r2SCAN meta-GGA run on amorphous In-Ga-Zn-O (In:Ga:Zn = 1:1:4), Ga atom (neighbours O at 1.83, 1.86, 1.87 and 1.90 Å; nearest metal In at 3.08 Å; 2.41 Å from the defect) at interstitial H (charge +1; as a hydroxyl; nearest metals Ga at 2.4 Å, Zn at 2.6 Å, In at 2.6 Å, Ga at 3.1 Å and Ga at 3.5 Å) (remark: not checked against measurements; a learned potential made the glass; without the cell's charged background, about 0.2 eV higher per unit of positive charge; with the core hole its sign may differ) finished: initial-state Ga 1s binding-energy shift (relative to its element's mean in the defect-free film) = 0.56 eV, initial-state Ga 1s binding-energy shift (relative to the same atom without the defect) = 0.47 eV
HSE06 hybrid DFT run on β-silicon nitride, vacancy-vacancy pair (V_Si–V_N), charge 0, spin 1/2, on the N site with 3 Si at a mean 1.73 Å, about Cs symmetry, nucleus: Si with 4 N at 1.71 to 1.75 Å, 1.71 Å from the atom with the most spin, mean of 2 alike (remark: the isotropic part lacks core polarization) finished: isotropic ²⁹Si hyperfine coupling a = 29.3 MHz, axial ²⁹Si hyperfine coupling b (A∥ = a + 2b) = -1.56 MHz
transition-state theory on optB88-vdW//r2SCAN+rVV10 run on amorphous SiO2 with 4.1 OH/nm², reaction O-[C5H13O2Si]* + Mo(NtBu)2(NMe2)2 → O-Mo(NtBu)2(NMe2)* + [C5H13O2Si]NMe2 (Mo(NtBu)2(NMe2)2 = bis(tert-butylimido)bis(dimethylamido)molybdenum) at a full inhibitor layer of trimethoxy(propyl)silane (bound by Si(nPr)(OMe)3 + H* → SiC5H13O2* + CH4O; 2.8 per nm²), less one molecule per cell,, 1.45 nm² cell, gas at 10 Pa (remark: not checked against measurements; an unconfirmed saddle; one patch of a glass that a learned potential made; the slab has a lower form; with estimated vibrations) finished: log10 of the rate constant of the reaction from the adsorbed state in s⁻¹ (250 °C) = -13.9
optB88-vdW//rev-vdW-DF2 run on Ti(NH2)(HI)I3* dissociation into Ti(NH2)I3* and HI* on the N/Ti-terminated TiN(100) surface (remark: the same calculation in rev-vdW-DF2 missed its lab check; a pose with a barely broken bond is lower; the path may rise further; only an estimate, as no saddle converged) finished: activation barrier from the adsorbed reactant = 0.00 eV